First-principles data

Al3Sc (No. 221), randomly distributed substitutional Ru on Al sites, 5.8 per 100 lattice sites, or 8% of the Al sites, atoms at rest, averaged over directions | LDA + Kubo-Greenwood on PBEsol geometries | ρ_res: 114 micro-ohm cm | specific residual resistivity of the defects ρ0/c: 20 μΩ cm per % of sites
Pd substituted for a single top-layer N atom at the (100) face of TiN, Pd relaxes off the site | r2SCAN+rVV10 on rescaled rev-vdW-DF2 geometries (remark: the same calculation in rev-vdW-DF2 missed its lab check on pure metals) | replacement energy of N by Pd, with solid Pd as the Pd source and gaseous NH3 minus 3/2 H2 as the N reservoir: 1.97 eV | energy change on moving the impurity to this site from an equivalent site 4.3 Å below the surface: -4.56 eV
clean Rh(111), band of the in-plane vibration of H bonded to three Rh (the higher in wavenumber of 2 such; 5 modes per cell) at the reacting site before the step SiH3* → SiH2* + H* (earlier: SiH4 dissociates at its bond to H), 1.0 nm² cell | PBEsol (remark: such values missed their lab check in r2SCAN+rVV10; two H had left the Si atom beforehand, which the equation doesn't show) | intensity-weighted ⟨ν̃_harm⟩: 779 cm^-1
AlN(10-10) slab with a single H adsorbed on every top-layer N and a single NH2 on every top-layer Al, band of the rock of NH2 bonded to Al and Mo (one mode per cell) at the reacting site after the step N-H* + MoO2Cl2 → N-MoO2Cl* + HCl, 0.9 nm² cell | r2SCAN+rVV10 (remark: the product may have lower forms; less sure, as it couples to atoms that were held) | fraction of the band's vibrational character from the assigned motion: 61 %
TiC (No. 225), Va_Ti migration, self-diffusion | RPBE on r2SCAN geometries (remark: not checked against measurements; a lower path may be missing; activation energies built on it missed their lab check) | 3D migration barrier: 4.56 eV
the reaction cyclo[C(CH2CH3)(SiI3)CHCHCHCH]* → (EtCp)* + SiI3* on Ni/Si-terminated NiSi(010) (axes b < a < c) | harmonic transition-state theory on rev-vdW-DF2 (remark: this method missed its lab check on barriers; an adsorbate has partly split; the surface itself rearranges) | log10 of the reverse reaction rate per site in s⁻¹ at unit coverages and 300 °C: -7.1
HfN (Fm-3m), Fe migration by the vacancy mechanism, on N's site, paired with a vacancy of N | RPBE on r2SCAN geometries (remark: the same calculation in r2SCAN missed its lab check) | activation energy of diffusion at a fixed vacancy concentration: 2.38 eV
Pt(CH2CHCH2)2* on Si-terminated PtSi(011) (b < a < c) at a preadsorbed I coverage of 5.7 nm⁻², 1.58 nm² cell | rev-vdW-DF2 (remark: the surface itself rearranges; the layer rearranges into a higher form than its reference, and a lower one may exist; an adsorbed state may be short-lived) | shortest adsorbate-to-substrate Pt–Si bond distance: 2.35 Å | shortest platinum-platinum bond from adsorbate to surface: 2.85 Å | shortest adsorbate-to-substrate C–Si bond distance: 1.90 Å | longest platinum-carbon bond length in the adsorbate: 2.37 Å | maximum C–C bond distance in the adsorbate: 1.50 Å
Ge(110):H with one H per top Ge, etch step F(g) → F (on the site's own Ge), with the surface's Ge-Ge parted (the first reaction of F• near the Ge-Ge chain bond of (*Ge)(*GeH)GeF2; once the site has reacted with 1 HF), 1.36 nm² cell | r2SCAN+rVV10 | ΔE_ZPE for the reaction, from isolated reactants to product: 0.06 eV
otherwise H-terminated diamond(111), reaction BH2* → BH* + H* (decomposition of an adsorbed fragment; the group's H moves to a surface C atom that is two bonds from its site) at two neighbouring top atoms (C-BH2 and bare C), 0.88 nm² cell | rev-vdW-DF2//r2SCAN+rVV10 (remark: not checked against measurements) | energy of reaction: 0.11 eV
an As dangling bond (backed by one Al, one Ga and one In) near the interface of Al2O3 on As-terminated In0.5Ga0.5As(001), 1.1 Å into the In0.5Ga0.5As from interface 1, the upper As-terminated (001) face of In0.5Ga0.5As against Al2O3, total charge 0, reaction: among the atoms of As-H + HF, a step that breaks As-H, Al-O and F-H and forms As-As, O-Al, O-Al, Al-O, Al-O and H-H | r²SCAN (remark: one path at one site in one model; a more direct path may be much lower; an end point may not be fully relaxed; may include a change elsewhere in the stack; not checked against measurements) | forward reaction barrier: 0.03 eV | backward barrier: 1.53 eV
gallium dangling bond back-bonded to three arsenic atoms near the interface of HfO2 with the (110) surface of GaAs, 1.0 Å into the GaAs from interface 2, the lower (110) face of GaAs against HfO2, total charge 0, reaction: Ga• + HCl → Ga-Cl + H | r2SCAN + transition-state theory with a kT/h prefactor (remark: one path at one site in one model; the released atom ends up bonded, not free; not checked against measurements) | log10 of the backward rate constant in s⁻¹, including ZPE correction, at 125 °C: -2.0 | log10 of the backward rate constant in s⁻¹, including ZPE correction, at 400 °C: 4.3
RhSi (No. 62), Pt diffusion by exchange with a vacancy, on Rh's site, paired with a vacancy of Rh, axes b < a < c, rich limits set by the pure elements or spontaneous vacancies, ignoring other compounds | optB86b-vdW on r2SCAN geometries (remark: the same calculation in r2SCAN missed its lab check; diffusion in real samples may be far faster) | Ea for diffusion, equilibrium cv, Rh-rich: 5.41 eV | Ea for diffusion, equilibrium cv, Si-rich: 3.84 eV
ZrSSe (Se-Zr-S from the bottom) on SnS2 bilayer midway between AbC AbC and AbC BcA stacking, sites lettered from the bottom, anions in capitals, strained to a common lattice | HSE06-D3(BJ) on r2SCAN+rVV10 geometries (remark: not checked against measurements) | change in electrostatic potential from the bottom vacuum to the top vacuum: 38.0 mV
an extra Mo atom in amorphous CaMgSi2O6, charge +1, Fermi level at mid-gap, mean over cells' lowest sites | HSE06 on r2SCAN geometries (remark: not checked against measurements; a learned potential made the glass) | solution energy relative to a free molybdenum atom: -3.22 eV
Zn diffusion along the Σ3(111)[1-10] symmetric tilt GB in fcc Cu | PBEsol (remark: the same calculation in r2SCAN missed its lab check) | segregation energy relative to the most stable site in bulk Cu (negative = favourable): -0.01 eV
Li+Hf co-substituted AlN in the zinc blende structure (cation site fractions: Li 2.08%, Hf 4.17%), stress-free, one quasi-random Al45Hf2LiN48 cell | LDA (remark: not checked against measurements) | ΔE relative to wurtzite: 58.6 meV per formula unit
TiSi2(001) (Strukturbericht C54, clean surface), surface Ti atom (bonded to 7 Si, and to N of the adsorbate; 0.3 Å above the adsorbate-free surface's top heavy atom) beside intact adsorbed W(NtBu)2(NMe2)2, coverage 0.64 per nm² | r2SCAN+rVV10 (remark: the thin slab distorts; the surface is metastable, as it has a lower form; partly dissociated, with a bond stretched by over 18%; a bond of the surface opens) | Ti-Si bond length (min): 2.68 Å | max. Ti-Si bond distance: 2.99 Å | substrate–adsorbate bond distance d(Ti–N): 1.90 Å
C_i near the SiO2/4H-SiC(0001) and (000-1) interfaces (structure model 3), 4.8 Å into the amorphous SiO2 from interface 1, the Si face, (0001), of 4H-SiC against SiO2, bonded to 1 O + 1 Si at charge +2, bonded to 1 O + 2 Si at charge -2, Fermi level at the VBM of 4H-SiC, against graphite | HSE06 (remark: one site in one model; includes a wider rearrangement of the stack; the defect moves or rebonds away from this site; its depth differs with its charge; not checked against measurements) | ΔEf, charge state +2: 3.35 eV
amorphous Si2N2O, reaction Si-O + H2S → Si-SH + H-O of one molecule with one Si-O bond, at one 1.64 Å bond picked as typical, with the attacked Si bonded to 1 O and 3 N, and the leaving O to 2 Si at an angle of 114° to the bond, with the molecule beside it, before it reacts | r2SCAN+rVV10 (remark: a learned potential made the glass; other bonds change too) | r(Si_attacked–O_leaving): 1.65 Å | distance between the attacked Si and the S of the molecule: 3.40 Å | r(S_mol···H_transferred): 1.34 Å | internuclear distance r from the migrating H to the leaving-group O: 2.30 Å
SiH3N(CH3)2* on Co/Si-terminated CoSi(100) bearing 0.6 pre-adsorbed 1,4-diisopropyl-1,4-diazabutadiene (iPr-dad) molecules per nm², 1.56 nm² cell, iPr-dad: 1,4-diisopropyl-1,4-diazabutadiene | optB88-vdW//rev-vdW-DF2 (remark: the same calculation in rev-vdW-DF2 missed its lab check on clean surfaces; it may split as it lands) | E_ads (negative if bound): -1.95 eV
monoclinic HfO2, complex of a Nb dopant on a Hf site and a Sr dopant on a Hf site, charge 0, spin 1/2, about C1 symmetry, nucleus: Hf with 7 O at 2.03 to 2.28 Å, 3.89 Å from the atom with the most spin | HSE06 (remark: this charge is never the stable one; the isotropic part lacks core polarization) | isotropic hyperfine coupling constant of ¹⁷⁷Hf: 6.16 MHz | axial part (A∥ − A_iso)/2 of the ¹⁷⁷Hf hyperfine tensor: 3.05 MHz
cyclo[C(CH2CO)CHCHCHCH]* → cyclo[C(CH2)CHCHCHCH]* + CO* on the Ir(100) surface | optB88-vdW//rev-vdW-DF2 (remark: the same calculation in rev-vdW-DF2 missed its lab check) | activation barrier relative to the adsorbed reactant: 0.76 eV
alpha-Al2O3 (No. 167), complex of a La dopant on an Al site and an Y dopant on an Al site, charge -1, spin 1/2, about C1 symmetry, nucleus: Y with 7 O at 2.08 to 3.04 Å, part of the defect and with the most spin | DD-PBE0 on HSE06 geometries | Voronoi spin population of the atom: 0.305 electrons
non-crystalline As2Se3, one He atom, at one cell's bottleneck, centred 1.68 Å from the nearest atom of the undisturbed glass, closest contact He to As 2.70 Å, at the transition state | r2SCAN+rVV10 (remark: a learned potential made the glass; a lower path may be missing) | ω_harm of the guest (highest mode, fixed host): 420 cm^-1 | 2nd highest harmonic frequency of the guest (host atoms fixed): 210 cm^-1
clean Mo(110), surface Mo atom (bonded to 10 Mo, and to 2 C of the adsorbate; 0.2 Å above the adsorbate-free surface's top heavy atom; one of 2 alike) beside intact adsorbed Cr(CO)6, coverage 0.89 per nm² | r2SCAN ΔSCF on r2SCAN+rVV10 geometries (remark: its lab check passed, but had no case like this) | EB(Mo 3d5/2) (EF = 0, calibrated to one experimental line): 227.89 eV | ΔBE(Mo 3d5/2) vs. the substrate peak: 0.00 eV | initial-state component of the Mo 3d5/2 binding energy shift with respect to the substrate line: 0.17 eV | final-state contribution to the Mo 3d5/2 core-level shift relative to the substrate peak: -0.17 eV
bare rutile TiO2(110), ordered monolayer of the carboxylic acid C12H24O2 (R-COOH → RCOO* + H*, R = undecyl, H* on a surface anion) | r2SCAN+rVV10 on rev-vdW-DF2 geometries (remark: not checked against measurements; sensitive to the slab's thickness; a small difference, which magnifies errors) | energy change per molecule added on taking the packing density from 2.61 to 3.49 per nm² (negative if energy is released): -2.2 eV
monoclinic Ga2O3, complex of a Zn dopant on a Ga site and an interstitial H atom, in its lowest form at each charge | DD-r2SCAN (remark: not checked against measurements) | (+/0) donor level above the valence band: 1.38 eV | d(ET − EV)/dp, +1/0 level: -11 meV/GPa | rate of change with pressure of EC − ET for the (+1/0) level: 56 meV/GPa
amorphous indium-gallium oxide (2:1 In:Ga), O atom (of a hydroxyl; neighbours In at 2.10 Å (which has 6 O), In at 2.12 Å (6 O); H at 0.982 Å; 0.98 Å from the defect) at interstitial H (charge +1; as a hydroxyl; nearest metals In at 2.5 Å, In at 2.5 Å, In at 2.6 Å, In at 2.9 Å and Ga at 3.0 Å), 1 eV broadening, energy scale calibrated to ZnO's measured peak | LAK with a full core hole on r2SCAN geometries (remark: such values missed their lab check; a learned potential made the glass) | O K-edge onset energy (σ = 0.25 Mb): 533.22 eV | intensity-weighted mean energy of the O K-edge absorption (528–548 eV): 539.50 eV | X-ray absorption peak energy Ep (O K edge, 1st of 3 peaks): 537.4 eV | O K-edge NEXAFS peak energy (2nd peak out of 3): 541.8 eV | E_peak (O K-edge absorption, peak 3 of 3): 546.7 eV
bare tetragonal SrTiO3(001), SrO-ended, ordered monolayer of the sulfonic acid C6H6O3S (R-SO3H → RSO3* + H*, R = phenyl, H* on a surface anion), 4.95 molecules per nm², 3 per cell | rev-vdW-DF2 (remark: includes a rearrangement of the surface) | ⟨N_bonds⟩ (molecule–surface): 3.33 per molecule | bond length ⟨r(O_mol–Sr_surf)⟩: 2.59 Å
amorphous indium-zinc oxide (1:3 In:Zn), Zn atom (bonded to 4 O; 3.51 Å from the defect) at an O vacancy holding one H (charge -1; as H on metal; the missing O was bonded to 1 In and 3 Zn; nearest metals Zn at 1.9 Å, Zn at 2.1 Å, Zn at 2.1 Å, In at 2.2 Å and Zn at 3.1 Å) | r²SCAN (remark: such values missed their lab check; a learned potential made the glass; it may ionize in a larger cell; metals trap two of the electrons, and in HSE06 such forms are almost never as stable as charge +1) | nuclear quadrupole coupling constant C_Q of ⁶⁷Zn: 18.1 MHz | asymmetry parameter η of the electric field gradient tensor: 0.74
amorphous Al2O3 between W(110) electrodes with 6.2 more O per nm², added O atom (bonded to 1 Al at 1.82 Å and 3 W at 2.02 to 2.36 Å; 1.3 Å outside the electrode's outer plane) at interstitial O (1.3 Å outside the electrode's outer plane) in a stack | r2SCAN ΔSCF (remark: atoms' shifts narrowly missed their lab check; one small model of the interface; the stack has a lower, rebuilt form; the shift's zero is unsure by a few tenths of an eV) | O 1s XPS peak shift toward higher binding energy relative to the mean line of defect-free a-Al2O3 at 3–5.5 Å from the metal: -0.80 eV